{"formula": "bixbyite scandium sesquioxide", "case": "N_O-V_O pair, charge state +1", "xc": "r²SCAN", "Bader atomic charge at a single O site (distance to defect centre: 4.7 Å) [e]": -1.35, "Bader atomic charge at a single O site (distance to defect centre: 4.8 Å) [e]": -1.36, "Bader atomic charge at a single O site (distance to defect centre: 5.4 Å) [e]": -1.36}
{"formula": "monoclinic indium gallium zinc oxide", "sg": "P2/m, monoclinic", "case": "O_i, Ga and Zn ordered in rows, charge 0, on the O site with 1 Ga at 1.94 Å and 3 In at 2.21 to 2.23 Å, atom: O with 1 O at 1.45 Å, 1 Ga at 1.90 Å and 1 In at 2.17 Å, part of the defect", "xc": "r²SCAN", "QTAIM atomic charge of O in the ground state [e]": -0.71}
{"formula": "alpha-quartz SiO2", "sg": "P3221", "case": "C on Si's site next to a vacancy of O, charge +2", "xc": "r²SCAN", "Bader atomic charge at a single O site (distance to defect centre: 2.3 Å) [e]": -1.60, "Bader atomic charge at a single Si site (distance to defect centre: 2.4 Å) [e]": 3.21, "q_Bader(O) averaged over 2 atoms 2.5 Å from the defect center [e]": -1.60, "Bader atomic charge at a single O site (distance to defect centre: 2.8 Å) [e]": -1.33, "Bader atomic charge at a single O site (distance to defect centre: 3.0 Å) [e]": -1.37, "Bader atomic charge at a single O site (distance to defect centre: 3.4 Å) [e]": -1.36}
{"formula": "corundum (aluminum(III) oxide)", "case": "Rh_i, charge state -1", "xc": "r²SCAN", "q_Bader(O) averaged over 4 atoms 2.8 Å from the defect center [e]": -1.67, "Bader atomic charge at a single O site (distance to defect centre: 2.9 Å) [e]": -1.62, "q_Bader(O) averaged over 4 atoms 3.0 Å from the defect center [e]": -1.66, "Bader atomic charge at a single Al site (distance to defect centre: 3.0 Å) [e]": 2.51, "Bader atomic charge at a single O site (distance to defect centre: 5.1 Å) [e]": -1.66}